Simulation summary

amorphous In-Ga-Zn oxide (In:Ga:Zn = 2:1:1), O atom (of those within 4 Å) whose 1s level changes most at an O vacancy (charge +2) by r2SCAN ΔSCF (remark: not checked against measurements; a learned potential made the glass; without the cell's charged background, about 0.2 eV higher per unit of positive charge; some sites aren't minima in HSE06; some sites include a lasting rearrangement of the glass) => core-level O 1s binding-energy shift (relative to its element's mean in the defect-free film, mean over 26 sites) 0.34 eV, core-level O 1s binding-energy shift (relative to its element's mean in the defect-free film, lowest of 26 sites) -1.02 eV, core-level O 1s binding-energy shift (relative to its element's mean in the defect-free film, highest of 26 sites) 1.11 eV, core-level O 1s binding-energy shift (relative to its element's mean in the defect-free film, mean over the 3 sites where it's bonded to 2 In and 1 Ga) 0.31 eV, core-level O 1s binding-energy shift (relative to its element's mean in the defect-free film, mean over the 3 sites where it's bonded to 2 In, 1 Ga and 1 Zn) 0.48 eV, core-level O 1s binding-energy shift (relative to its element's mean in the defect-free film, mean over the 3 sites where it's bonded to 2 In and 2 Zn) 0.33 eV